Cs₂AgBiI₄Br₂ (I4/mmm, tetragonal) was studied in PET-OMAD-S (machine-learned potential) (remark: doubtful: the cell and its end members may not have kept one structure), where its ΔE_mix vs. Fm-3m Cs₂AgBiBr₆ and Fm-3m Cs₂AgBiI₆ equals 3.833 meV atom⁻¹.